Calculated properties

| formula | case | functional | remark | result |
|---|---|---|---|---|
| gaseous tris(dimethylamino)phosphine (P(NMe2)3) | P atom (bonded to 3 N), isolated molecule | RPBE ΔSCF on r2SCAN+rVV10 geometries | - | core-level P 2p3/2 binding energy (from the vacuum level, calibrated to one measured line) 136.26 eV; core-level P 2p3/2 binding-energy shift (relative to P bonded to 3 H in gaseous PH3) -0.78 eV |
| dehydrated a-SiO₂ surface carrying free OH groups (1.4 per nm²) alongside strained, exposed Si atoms | P atom (bonded to 3 H, and to Si of the surface) of intact adsorbed PH3, coverage 0.69 per nm² | r2SCAN ΔSCF on r2SCAN+rVV10 geometries | its lab check passed, but had no case like this; one small patch, and a learned potential made the glass; the surface is metastable, as it has a lower form | core-level P 2p3/2 binding energy (from the vacuum level of the adsorbate-free surface, calibrated to one measured line) 138.56 eV |
| pristine copper (111) substrate | P atom (bonded to 3 Cl, and to Cu of the surface) of intact adsorbed PCl3, coverage 1.14 per nm² | PBEsol ΔSCF on r2SCAN+rVV10 geometries | its lab check passed, but had no case like this; at best metastable, as a reacted form is lower | core-level P 2p3/2 binding energy (from the Fermi level, calibrated to one measured line) 132.24 eV |
| Mo(110) surface with a 1/2 ML (2×1) oxygen overlayer in threefold sites | P atom (bonded to 3 H, and to Mo of the surface) of intact adsorbed PH3, coverage 0.89 per nm² | PBEsol ΔSCF on r2SCAN+rVV10 geometries | its lab check passed, but had no case like this | core-level P 2p3/2 binding energy (from the Fermi level, calibrated to one measured line) 130.70 eV |
| bare, unpassivated (0001) surface of the α polymorph of Al₂O₃ | P atom (bonded to 3 H, and to Al of the surface) of intact adsorbed PH3, coverage 0.73 per nm² | HSE06 ΔSCF on r2SCAN+rVV10 geometries | its lab check passed, but had no case like this | core-level P 2p3/2 binding energy (from the vacuum level of the adsorbate-free surface, calibrated to one measured line) 137.82 eV |
| clean (110)-oriented RuAl surface | P atom (bonded to 3 H, and to Ru of the surface) of intact adsorbed PH3, coverage 1.00 per nm² | r2SCAN ΔSCF on r2SCAN+rVV10 geometries | its lab check passed, but had no case like this; at best metastable, as a reacted form is lower | core-level P 2p3/2 binding energy (from the Fermi level, calibrated to one measured line) 130.59 eV |
| clean C54 TiSi₂(001) surface | P atom (bonded to 3 H, and to Ti of the surface) of intact adsorbed PH3, coverage 0.64 per nm² | PBEsol ΔSCF on r2SCAN+rVV10 geometries | its lab check passed, but had no case like this; the thin slab distorts; the surface is metastable, as it has a lower form; at best metastable, as a reacted form is lower | core-level P 2p3/2 binding energy (from the Fermi level, calibrated to one measured line) 131.03 eV |
| bare Rh(111) | P atom (in HP; bonded to H, and to 3 Rh of the surface) of reacted PH3 (split into HP (on Rh) and 2 × H (on Rh)), coverage 1.01 per nm² | r2SCAN ΔSCF on r2SCAN+rVV10 geometries | its lab check passed, but had no case like this; other products may be lower | core-level P 2p3/2 binding energy (from the Fermi level, calibrated to one measured line) 129.29 eV |
| gaseous triethylphosphine (PEt3) | P atom (bonded to 3 C), isolated molecule | PBEsol ΔSCF on r2SCAN+rVV10 geometries | - | core-level P 2p3/2 binding energy (from the vacuum level, calibrated to one measured line) 135.40 eV; core-level P 2p3/2 binding-energy shift (relative to P bonded to 3 H in gaseous PH3) -1.64 eV |
| bare (0001)-oriented β-Si₃N₄ surface | P atom (in PH2; bonded to 2 H, and to Si of the surface) of reacted PH3 (split into PH2 (on Si) and H (on N)), coverage 0.67 per nm² | HSE06 ΔSCF on r2SCAN+rVV10 geometries | its lab check passed, but had no case like this; the surface is metastable, as it has a lower form; other products may be lower | core-level P 2p3/2 binding energy (from the vacuum level of the adsorbate-free surface, calibrated to one measured line) 134.95 eV |
| clean a-InGaZnO₄ slab | P atom (bonded to 3 H, and to Zn of the surface) of intact adsorbed PH3, coverage 0.86 per nm² | PBEsol ΔSCF on r2SCAN+rVV10 geometries | its lab check passed, but had no case like this; one small patch, and a learned potential made the glass | core-level P 2p3/2 binding energy (from the vacuum level of the adsorbate-free surface, calibrated to one measured line) 137.78 eV |
| clean (110)-oriented InP surface | surface P atom (bonded to In, and to 3 O of the adsorbate; 1.9 Å below the adsorbate-free surface's top heavy atom) beside reacted O3 (split into 3 × O (on In and P)), coverage 0.68 per nm² | HSE06 ΔSCF on r2SCAN+rVV10 geometries | its lab check passed, but had no case like this; other products may be lower | core-level P 2p3/2 binding energy (from the vacuum level of the adsorbate-free surface, calibrated to one measured line) 136.82 eV; core-level P 2p3/2 binding-energy shift (relative to the substrate's own line) 3.48 eV |
| gaseous phosphorus pentafluoride (PF5) | P atom (bonded to 5 F), isolated molecule | HSE06 ΔSCF on r2SCAN+rVV10 geometries | - | core-level P 2p3/2 binding energy (from the vacuum level, calibrated to one measured line) 144.67 eV; core-level P 2p3/2 binding-energy shift (relative to P bonded to 3 H in gaseous PH3) 7.63 eV |